DFT results

1. h-BN in P63/mmc, Mg on B's site next to N on B's site, at the measured lattice, charge +1, atom: N with 2 B at 1.37 to 1.39 Å and 1 Mg at 1.88 Å, 1.6 Å from the defect: PBEsol ΔSCF on r²SCAN geometries (remark: such values missed their lab check) N 1s binding energy shift with respect to the pristine bulk -1.73 eV
2. 4H-SiC in P63mc, vanadium (V, which isn't a vacancy) on Si's site next to a vacancy of C, 4H polytype, charge 0, spin 1/2, on the hexagonal site of C and the hexagonal site of Si, about Cs symmetry, nucleus: V with 3 C at 2.05 Å, part of the defect and with the most spin: DD-PBE0 on HSE06 geometries (remark: not checked against measurements) quadrupole coupling constant e²qQ/h for ⁵¹V 3.14 MHz
3. substitutional tin (Sn_Ga) with additional hydrogen near the a-HfO2/a-InGaZnO4 heterointerface, in the amorphous InGaZnO4, 1.2 Å away from interface 1: HISS (remark: one site in one model; includes a wider rearrangement of the stack; an unsure charge correction; not checked against measurements) reaction energy of passivation with H2 as the atomic reservoir, EF at midgap of amorphous InGaZnO4 (negative if exothermic) -2.07 eV
4. interstitial C near the nitrided SiO2/4H-SiC(11-20) interface, 7.3 Å into 4H-SiC from interface 2, bonded to 1 C + 2 Si at charge +2 and to 1 C + 3 Si at charge -2: HSE06 (remark: one site in one model; this method missed its lab check) trap energy ET − EV for the +1/0 transition, with respect to the a-SiO2 valence band 4.12 eV, conduction band minimum of amorphous SiO2 minus the (+1/0) charge transition level 3.35 eV, Fermi level above the 4H-SiC VBM at which charge states 0 and -1 have equal formation energy 2.60 eV, energy of the 4H-SiC CBM above the 0/-1 transition level 0.54 eV, trap energy ET − EV for the 0/-1 transition, with respect to the a-SiO2 valence band 5.19 eV, conduction band minimum of amorphous SiO2 minus the (0/-1) charge transition level 2.28 eV